Calculated properties

| Formula | Symmetry | Case | Functional | Remark | Result |
|---|---|---|---|---|---|
| Sr10Ge3Si3 | F222 | -1.5% biaxial strain in the (100) plane | PET-OMAD-S (machine-learned potential) | - | volume 30.7 Å³/atom |
| 10H-ZnS | P63mc | +1.5% biaxial strain in the (10-10) plane | Stillinger-Weber (force field) | - | ΔE vs. the undeformed cell 2.524 meV atom⁻¹; mean in-plane normal stress in the tension-positive convention 1.346 GPa |
| AlB2-type scandium diboride | - | under uniaxial strain of -1.5% in the [1-100] direction, other dimensions fixed | MACE-MPA-0 (machine-learned potential) | - | ΔE vs. the undeformed cell 3.478 meV atom⁻¹; uniaxial normal stress (compression negative) -7.496 GPa |
| GaAl<sub>2</sub>PAs<sub>2</sub> | P3m1 | -0.75% uniaxial deformation along [0001] | HSE06@PBE | - | calculated bandgap 2.02 eV |
| CdIn2O4 | Fd-3m | on the lattice of ZnIn2O4 | HSEsol | - | calculated minimum direct energy gap 2.728 eV |
| sodium lanthanum titanate (NaLaTi<sub>2</sub>O<sub>6</sub>) | I-42m | - | DFT-PBEsol | doubtful | reciprocal of the direction-averaged inverse hole effective mass 1.942 m_0 |
| Mg<sub>5</sub>Cd<sub>2</sub>O<sub>7</sub> | C2/m | - | DFT-PBEsol | - | calculated minimum direct energy gap 2.401 eV |
| KHAs2O6 | P21/c | +2.4% biaxial strain in the (100) plane | PET-OMat-S (machine-learned potential) | - | ΔE vs. the undeformed cell 2.869 meV atom⁻¹; mean in-plane normal stress in the tension-positive convention 1.233 GPa |
| AuAg3 | R-3m | - | DFT-PBEsol | - | calculated bandgap 0.00 eV |
| zincblende Si<sub>0.5</sub>Ge<sub>0.5</sub> | - | ε<sub>biax</sub> = -2.25% in the (001) plane | PET-OMAD-S (machine-learned potential) | - | volume 20.7 Å³/atom |
| Ca<sub>3</sub>CoNb<sub>2</sub>O<sub>9</sub> | P1 | - | DFT-r2SCAN | - | magnetization M 0.20 Bohr magnetons per atom |
| ordered ZnSe<sub>0.5</sub>Te<sub>0.5</sub> | Pmmm | - | DFT-r2SCAN | - | volume 21.3 Å³/atom |